Computed values

- an extra Mg atom in amorphous Ti38B25N37, relaxed from the largest voids, mean over sites: DFT (r2SCAN) (remark: not checked against measurements; a learned potential made the glass) solution energy with bulk magnesium as the reference state -0.27 eV
- quartz (silicon dioxide) in P3₂21, trigonal, defect pair of oxygen-site sulfur and a silicon vacancy, charge +1, spin 1/2, about C1 symmetry, nucleus: O with 1 Si at 1.59 Å, 2.07 Å from the atom with the most spin: r2SCAN on HSE06 geometries (remark: this charge is never the stable one; the sign means little, as η is near 1) CQ(¹⁷O) -5.04 MHz
- bare Pt(111) substrate, ordered monolayer of the phosphonic acid C6H6F9O3P (R-PO(OH)2 → RPO3H* + ½ H2, R = 1H,1H,2H,2H-perfluorohexyl), 2.5 molecules per nm², 1 per cell: BEEF-vdW on rev-vdW-DF2 geometries (remark: not checked against measurements) monolayer formation energy per molecule from the uncoated substrate and the vapor (negative values favorable) -0.78 eV, work function of the surface without the monolayer 5.91 eV
- Ru (ruthenium metal) in P6₃/mmc, hexagonal, ordered alloy with Pt substituting for 1 of 16 Ru atoms, neutral Ru15Pt cell of symmetry P-6m2: DFT (r2SCAN) (remark: good to about 1 Å³) volume change per Pt atom relative to the pure host 1.5 Å3
- decomposition HCOOH* → HCO* + OH* at 1.7 (EtCp) nm⁻² precoverage on Rh(211), 1.78 nm² cell: optB88-vdW//rev-vdW-DF2 (remark: the same calculation in rev-vdW-DF2 missed its lab check on clean surfaces' barriers; any barrier to entering the layer is left out) apparent activation barrier, referenced to the gas-phase reactant -0.49 eV
- clean wz-ZnO(10-10) surface, ordered monolayer of the alcohol C8H18O (R-OH → RO* + H*, R = octyl, H* on a surface anion), 3.98 molecules per nm², 2 per cell: optB88-vdW on rev-vdW-DF2 geometries (remark: not checked against measurements; protons moved, so the layer isn't quite the equation's product) monolayer formation energy per molecule from the uncoated substrate and the vapor (negative values favorable) -2.30 eV
- the gas-phase protolysis Cu(dmap)2 + HN(CH3)2 → Cu(N(CH3)2)(dmap) + Hdmap, Hdmap: 1-dimethylamino-2-propanol, dmap: 1-dimethylamino-2-propoxide: r2SCAN-D4//ωB97X-D3(BJ) (remark: the same calculation in ωB97M-V missed its lab check on transition metals' reaction enthalpies) ΔH of reaction at 298 K 84.0 kJ mol⁻¹
- indium gallium oxide (amorphous, 1 In per 1 Ga), Ga atom (bonded to 5 O; to 4 O without the defect; 2.67 Å from the defect) at interstitial H (charge +1; as a hydroxyl; nearest metals Ga at 2.5 Å, In at 2.6 Å, Ga at 2.6 Å, Ga at 2.7 Å and In at 2.8 Å): DFT (r2SCAN) (remark: such values missed their lab check; a learned potential made the glass; includes a lasting rearrangement of the glass) nuclear quadrupole coupling constant C_Q of ⁷¹Ga 28.3 MHz, EFG asymmetry parameter η 0.54
- 4H-carborundum, defect pair of silicon-site vanadium and a silicon vacancy, in its lowest form at each charge: hybrid DFT (HSE06) (remark: the spin is unsure; not checked against measurements) algebraically smallest eigenvalue of Pij, the elastic dipole tensor, in the -1 charge state with EF at the valence-band edge (positive if the crystal expands) 2.7 eV, second-largest principal value of the elastic dipole tensor Pij at q = -1 with the Fermi level at the valence band edge (positive sign for expansion) 7.6 eV, largest principal elastic dipole component, q = -1, Fermi level referenced to and set at the VBM (positive sign for lattice dilation) 8.9 eV
- gas-phase formation of Ta(CH₃CH₂O)(CH₃)₃Cl and HCl from Ta(CH₃)₃Cl₂ and CH₃CH₂OH by protonolysis: transition-state theory with Eckart tunneling on ωB97M-V//ωB97X-D3(BJ) (remark: this method missed its lab check on rates) log10 of the ratio of reaction rate to collision rate at 100 °C in the high-pressure limit -8.1, log10 of the ratio of reaction rate to collision rate at 200 °C in the high-pressure limit -7.6, log10 of the ratio of reaction rate to collision rate at 300 °C in the high-pressure limit -7.2, log10 of the ratio of reaction rate to collision rate at 400 °C in the high-pressure limit -6.9
- ferroelectric orthorhombic hafnium dioxide, defect pair of oxygen-site carbon and hafnium-site tantalum, in its lowest form at each charge: DD-r2SCAN (remark: its two charges lie on unlike sites or axes; not checked against measurements) (1-/3+) level relative to the valence band maximum 3.21 eV, pressure coefficient of ε(+3/-1) − EV -1 meV/GPa, pressure coefficient of the depth of the (+3/-1) charge transition level below the conduction band edge 12 meV/GPa
- cubic lanthanum(III) oxide, tungsten in an interstitial position, with the pure elements as reservoirs: hybrid DFT (HSE06) (remark: a lower state may be missing; a hybrid suits this metal reservoir poorly; not checked against measurements) formation energy in the +1 charge state with the Fermi level at the valence band maximum 1.97 eV, formation energy in the 0 charge state with the Fermi level at the valence band maximum 5.94 eV
- CH₂OH adsorbed on the (321) face of molybdenum already covered with 2.4 cyclopentadienyl ligands per square nanometer, 1.67 nm² cell: RPBE//rev-vdW-DF2 (remark: the same calculation in rev-vdW-DF2 missed its lab check on clean surfaces; the layer has a lower arrangement that the search missed) formation energy (gas-phase references: CH₄, H₂O, H₂) 1.93 eV
- Ta(110) with its terrace covered by 0.8 Cl per nm², etch step *Ta + *Cl → TaCl(g) (the Ta is an adatom, and takes Cl from the terrace), 1.23 nm² cell: transition-state theory on rev-vdW-DF2//r2SCAN+rVV10 (remark: not checked against measurements; a higher saddle may lie on the way; its electronic state is in doubt; the products lie above the transition state) log10 of the rate constant for crossing the barrier (in s⁻¹) at 25 °C 1.3, log10 of the rate constant for crossing the barrier (in s⁻¹) at 250 °C 6.3, log10 of the rate constant for crossing the barrier (in s⁻¹) at 600 °C 9.0
- C at an interstitial site near the interface between (1-100)-oriented 4H-SiC and its SiO₂ overlayer, 0.6 Å into the amorphous SiO2 from interface 2, bonded to 1 C + 1 O at charge +2, bonded to 1 C + 2 Si at charge -2: hybrid DFT (HSE06) (remark: one site in one model; one charge is only metastable; not converged with the cell's size; this method missed its lab check) thermodynamic transition level ε(-1/-2) relative to the 4H-SiC valence band maximum 3.39 eV, thermodynamic charge-transition level ε(-1/-2) below the conduction-band minimum of 4H-SiC -0.25 eV, -1/-2 CTL referenced to the VBM of amorphous SiO₂ 5.87 eV, (-1/-2) charge transition level below the CBM of amorphous SiO₂ 1.61 eV
- amorphous In-Ga-Zn-O (In:Ga:Zn = 4:1:1), O atom (bonded to 4 In; 3.20 Å from the defect) at interstitial H (charge +1; as a hydroxyl; nearest metals In at 2.5 Å, In at 2.5 Å, In at 2.8 Å, In at 3.0 Å and In at 3.3 Å): HSE06 on r2SCAN geometries (remark: such values missed their lab check; a learned potential made the glass) oxygen-17 quadrupolar coupling C_Q -2.60 MHz
- amorphous InGaZnO4 with 6.9 OH per nm², band of the skeletal bend at C bonded to three C and N (mixed with the skeletal bend at SiH2 bonded to N and O; the 3rd highest in wavenumber of 3 such; one mode per cell) at the reacting site before the step O-SiH2(NHtBu)* + H2O → O-SiH2(OH)* + tBuNH2 (earlier: SiH2(NHtBu)2 binds at O-H and loses NHtBu as tBuNH2), 1.2 nm² cell: r2SCAN+rVV10 (remark: such values missed their lab check in r2SCAN+rVV10; one small patch, and a learned potential made the glass) harmonic frequency ω 338 1/cm, harmonic frequency with H replaced by D 291 1/cm
- InP (indium(III) phosphide), indium-site lithium, charge -2, Td symmetry, local vibrational mode: the highest of 3, 3-fold degenerate: HSE06 at r2SCAN's lattice harmonic mode frequency ω (64-site supercell, Brillouin zone sampled at one point) 417 1/cm
- polar orthorhombic (Pca21) ZrO2 with Ce on 12.5% of the cation sites, clamped to the polar phase's (001) plane at 0% biaxial strain, in its own lowest orientation, one quasi-random Zr28Ce4O64 cell: HSE06 on r2SCAN+rVV10 geometries (remark: not checked against measurements) calculated bandgap (counting any defect levels) 3.87 eV
- bixbyite indium sesquioxide, indium-site mercury, charge 0, spin 1/2, on the In site with 6 O at a mean 2.19 Å, about C2 symmetry, nucleus: In with 6 O at 2.12 to 2.23 Å, 2.23 Å from the atom with the most spin, mean of 2 alike: DD-PBE0 on HSE06 geometries CQ(¹¹⁵In) 119 MHz, N↑ − N↓ in the atom's Voronoi cell -0.003 electrons
- clean Si₀.₅Ge₀.₅(100)-p(2×2) with buckled dimers, F atom (in F3S; bonded to S; F-S 1.60 Å) of reacted SF6 (split into F3S (on Ge), F (on Ge) and 2 × F (on Si)), coverage 0.82 per nm²: r2SCAN ΔSCF on r2SCAN+rVV10 geometries (remark: its lab check passed, but had no case like this; one random arrangement of the alloy; other products may be lower; less sure, as electrons probably drifted into a level that the hole pulls down) F 1s BE (vs. E_vac of the adsorbate-free surface, one-point calibration to experiment) 691.05 eV
- C-type scandium(III) oxide, scandium-site palladium, on the 8a site with 6 O neighbours at a mean 2.12 Å: r2SCAN with HSE06 band edges (remark: a further charge may be stable) most positive stable charge 1 e, lowest stable charge state -3 e
- reaction SiH2I2* → SiH2I* + I* on Si-terminated MnP-type RhSi(011) (axes b < a < c) precovered with 4.4 PF3 per nm², 1.58 nm² cell: harmonic transition-state theory on r2SCAN+rVV10//rev-vdW-DF2 (remark: the same calculation in rev-vdW-DF2 missed its lab check on clean surfaces' barriers) log10 of the rate constant of the forward reaction in s⁻¹ at 200 °C 0.3, log10 of the rate constant of the forward reaction in s⁻¹ at 300 °C 2.3, log10 of the rate constant of the forward reaction in s⁻¹ at 400 °C 3.8, log10 kb (s⁻¹ per site, unit coverages) at 300 °C -2.6, common logarithm of the reaction probability per surface collision from the gas phase at 300 °C, layer blocking not included -11.3
- Bi-for-Zr substitution in amorphous Ru₅₀Zr₅₀, mean over sites: PBEsol on r2SCAN geometries (remark: the same calculation in r2SCAN missed its lab check; a learned potential made the glass; only 1 site gave a value; sites were chosen for an easy hop of the host's atom) ΔQ relative to Zr self-diffusion (ΔEm − Eb, vacancy mechanism, Eb > 0 for attraction) -0.38 eV
- reaction IrCp(CO)2* → Ir(CO)2* + (Cp)* on Ir(111) precovered with 5.0 O per nm², 1.61 nm² cell: r2SCAN+rVV10//rev-vdW-DF2 (remark: the same calculation in rev-vdW-DF2 missed its lab check on clean surfaces' barriers; DFT didn't follow the whole path) apparent activation barrier, referenced to the gas-phase reactant -3.04 eV, coverage-induced shift of the transition-state energy from its clean-surface value, both relative to the gas phase 0.64 eV
- gas-phase abstraction Rh(C2H4)2(acac) + Br → Rh(CH3C(O)CHC(CH2)O)(C2H4)2 + HBr, acac: acetylacetonate: transition-state theory with Eckart tunneling on r2SCAN-D4//ωB97X-D3(BJ) (remark: not checked against measurements; the pair may be trapped as a complex) log10 of the high-pressure-limit rate constant (cm³ molecule⁻¹ s⁻¹) at 100 °C -11.0, log10 of the high-pressure-limit rate constant (cm³ molecule⁻¹ s⁻¹) at 200 °C -11.1, log10 of the high-pressure-limit rate constant (cm³ molecule⁻¹ s⁻¹) at 300 °C -11.2, log10 of the high-pressure-limit rate constant (cm³ molecule⁻¹ s⁻¹) at 400 °C -11.2
- amorphous In-Zn oxide (In:Zn = 1:2), O atom (bonded to 1 In and 3 Zn at 1.94 to 2.22 Å), defect-free, quenched sample 7: DFT (r2SCAN) (remark: such values missed their lab check; a learned potential made the glass) oxygen-17 quadrupolar coupling C_Q 3.87 MHz, EFG asymmetry parameter η 0.36
- orthorhombic ZrO₂ (space group Pbca, antipolar), clamped to the polar phase's (011) plane at +1% biaxial strain, in its own lowest orientation: DFT-PBEsol (remark: not checked against measurements) shortest pseudocubic lattice parameter 5.023 angstrom, intermediate edge length of the pseudocubic cell 5.081 angstrom, pseudocubic long-axis length 5.309 angstrom
- GaSb (gallium(III) antimonide), gallium-site bismuth: r2SCAN+rVV10 with HSE06 band edges (remark: an unsure finite-size correction; unreliable, as a larger cell changes the relaxation energy greatly) relaxation energy for hole capture in charge state 0 0.42 eV
- crystalline ZnTe (F-43m) containing 6.25 Sb_Te impurities per hundred Te sites (1.1×10²¹ cm⁻³), periodic array of neutral dopants, at the undoped r2SCAN+rVV10 lattice, site symmetry -43m: DFT (r2SCAN) (remark: not checked against measurements) mean Sb nearest-neighbour bond length 2.570 angstrom, deviation of the antimony position from the ideal site 0.00 angstrom, average nearest-neighbor distance of the replaced atom in the undoped crystal 2.633 angstrom
- F-modified AlN(0001) surface (3 F per 4 top Al) after exchanging 4.0 N per nm² for 3 F each, 1.00 nm² cell: r2SCAN+rVV10 (remark: a rebuilt layer, which a real surface needn't reach; from a provisional projection; the polar slab has an unscreened field) mean ICOHP of the intact back bonds to F before the modification (lifted surface Al bonded to 3 F of the added atoms) -5.19 eV, mean ICOHP of the intact back bonds to F after the modification (lifted surface Al bonded to 3 F of the added atoms) -4.45 eV
- HfN (hafnium mononitride) in Fm-3m, cubic, one P atom captured by the Hf monovacancy, P next to 1 N: DFT (r2SCAN) shortest phosphorus-nitrogen distance 1.74 angstrom, off-centre distance of phosphorus from the closest ideal hafnium site (vacated) 0.93 angstrom